First-principles data

GGA-PBEsol predicts that PdAuCu4Al6 [#139] has a computed energy gap of 0.00 eV.